DFT results

| Compound | Case | Functional | Minimum O-Co distance between adsorbate O and surface Co [angstrom] |
|---|---|---|---|
| EtCOOH adsorbed on bare Co(0001) | coverage 1.19 per nm², intact | vdW-DF2 | 2.14 |